Simulation summary

formula; system; method; remark; C_Q (e²qQ/h) of ¹⁷O [MHz]
low-density amorphous InGaZnO4 (5.53 g/cm³); "O atom (bonded to 1 Ga and 3 Zn; 3.64 Å from the defect) at an O vacancy holding one H (charge +1; as H on metal; the missing O was bonded to 1 Ga and 2 Zn; nearest metals Zn at 2.1 Å, Ga at 2.2 Å, Zn at 2.5 Å, Zn at 3.3 Å and Ga at 3.8 Å)"; HSE06 on r2SCAN geometries; "such values missed their lab check; a learned potential made the glass; includes a lasting rearrangement of the glass"; 2.16